DFT results

Task: estimate the r2SCAN+rVV10 result for the tetragonal Hf5Te4(110)/trigonal Te(10-10) interface (remark: this method failed a lab check: work of separation).
Answer: work per unit area to separate the interface into two free surfaces 1.03 J m-2

Task: estimate the r2SCAN+rVV10 result for the monoclinic MoTe2(001)/cubic HfC(100) interface.
Answer: work per unit area to separate the interface into two free surfaces 0.516 J m-2, minimum distance across the interface d_min 3.10 Å and work function of MoTe2 minus that of HfC 0.435 eV

Task: estimate the r2SCAN+rVV10 result for the cubic TmTl(111)/trigonal MgBr2(0001) interface (remark: this method failed a lab check: work of separation).
Answer: work per unit area to separate the interface into two free surfaces 0.295 J m-2

Q: What does r2SCAN+rVV10 give for the orthorhombic BeAl2O4(101)/orthorhombic Sr2Sn(100) interface?
A: The work per unit area to separate the interface into two free surfaces is 1.83 J m-2, the minimum distance across the interface d_min is 2.33 Å and the dipole-induced potential shift at the interface is 0.377 eV.

Task: estimate the r2SCAN+rVV10 result for the tetragonal ZnGa2Se4(001)/tetragonal HfO2(001) interface.
Answer: work per unit area to separate the interface into two free surfaces 0.757 J m-2, minimum distance across the interface d_min 1.89 Å and dipole-induced potential shift at the interface 1.07 eV

Task: estimate the r2SCAN+rVV10 result for a film of Rh(111) on orthorhombic perovskite-type NaTaO3(001) (remark: this method failed a lab check: a work of adhesion's change between two substrates).
Answer: reversible work per unit area to separate the interface into two free surfaces 1.16 J m-2, work of adhesion (limited to the metal's work of cohesion) 1.16 J m-2 and wetting angle 125 deg

Task: estimate the r2SCAN+rVV10 result for the tetragonal TiAl(101)/rhombohedral Zn2SiO4(21-31) interface (remark: this method failed a lab check: work of separation).
Answer: work per unit area to separate the interface into two free surfaces 2.33 J m-2

Task: estimate the r2SCAN+rVV10 result for P4/mmm FePt(001) on Cmcm V2B3(010).
Answer: work per unit area to separate the interface into two free surfaces 4.65 J m-2, minimum distance across the interface d_min 2.30 Å and work function of FePt minus that of V2B3 0.474 eV